a free-standing (110) film of 6 cation layers cut from rock salt (Fm-3m) AlN, bare
functional: r2SCAN+rVV10
remark: not checked against measurements
d_1,2 (cation layers numbered from the surface, mean of both surfaces): 1.188 Å
d_2,3 (cation layers numbered from the surface, mean of both surfaces): 1.579 Å
d_3,4 (cation layers numbered from the surface, mean of both surfaces): 1.322 Å